1. gaseous SiH3SiHCl: ωB97M-V//ωB97X-D3(BJ) (remark: not checked against measurements) adiabatic electron affinity 2.22 eV
2. gaseous CH3C(O)CF2: ωB97M-V//ωB97X-D3(BJ) (remark: not checked against measurements) adiabatic electron affinity 1.54 eV
3. gaseous CuCp(C2H4), name: (cyclopentadienyl)(ethylene)copper: PBE0-D3(BJ)//ωB97X-D3(BJ) (remark: not checked against measurements; the ion is at best metastable; a dipole-bound anion wouldn't show in this basis) adiabatic electron affinity EA_ad (anion undergoes rearrangement) -0.14 eV
4. gaseous Ge2H6, name: digermane: CCSD(T)//ωB97X-D3(BJ) (remark: not checked against measurements; the ion is at best metastable) adiabatic electron affinity -0.34 eV, vertical detachment energy of the anion 1.07 eV
5. gaseous SnCl(AsH3), name: (arsine)chlorotin: ωB97M-V//ωB97X-D3(BJ) (remark: not checked against measurements) adiabatic electron affinity (AEA) with the anion as a loose complex of fragments 1.25 eV
6. gaseous CF2ClBr, name: bromochlorodifluoromethane: CCSD(T)//ωB97X-D3(BJ) (remark: not checked against measurements) adiabatic electron affinity 1.00 eV
7. gaseous HfCpF3, name: (cyclopentadienyl)trifluorohafnium: ωB97M-V//ωB97X-D3(BJ) (remark: not checked against measurements; the ion is at best metastable; a dipole-bound anion wouldn't show in this basis) adiabatic electron affinity -0.15 eV
8. gaseous ZrCl2(OPh), name: dichloro(phenoxo)zirconium: ωB97M-V//ωB97X-D3(BJ) (remark: not checked against measurements) adiabatic electron affinity 1.22 eV
9. gaseous BMe(NEt2), name: (diethylamido)(methyl)boron: CCSD(T)//ωB97X-D3(BJ) (remark: not checked against measurements; more diffuse functions might bind the anion more; the ion is at best metastable) adiabatic electron affinity 0.01 eV, vertical detachment energy of the anion 0.20 eV
10. gaseous In(NMe3), name: (trimethylamine)indium: r2SCAN-D4//ωB97X-D3(BJ) (remark: not checked against measurements; more diffuse functions might bind the anion more; the ion is at best metastable; a dipole-bound anion wouldn't show in this basis) adiabatic electron affinity 0.22 eV
11. gaseous SeOF3, name: trifluorooxoselenium: ωB97M-V//ωB97X-D3(BJ) adiabatic electron affinity 5.14 eV
12. gaseous ClO3, name: chlorine trioxide: r2SCAN-D4//ωB97X-D3(BJ) (remark: this method's mean absolute error is over its lab check's limit) adiabatic electron affinity 3.76 eV
13. gaseous CHF2CFCF3: ωB97M-V//ωB97X-D3(BJ) (remark: not checked against measurements) adiabatic electron affinity 2.36 eV
14. gaseous Co(NO)(OH2), name: aqua(nitrosyl)cobalt: ωB97M-V//ωB97X-D3(BJ) (remark: not checked against measurements; spin-contaminated) adiabatic electron affinity (AEA) with the anion as a loose complex of fragments 0.59 eV
15. gaseous HfCp2H, name: bis(cyclopentadienyl)hydridohafnium: B2GP-PLYP-D3(BJ)//ωB97X-D3(BJ) (remark: not checked against measurements; a ground state's spin is unsure; more diffuse functions might bind the anion more) adiabatic electron affinity 0.15 eV, vertical detachment energy of the anion 0.20 eV
16. gaseous BMe2(NSi2H6), name: (disilylamino)dimethylborane: B2GP-PLYP-D3(BJ)//ωB97X-D3(BJ) (remark: not checked against measurements; the ion is at best metastable) adiabatic electron affinity -0.85 eV, vertical detachment energy of the anion 0.71 eV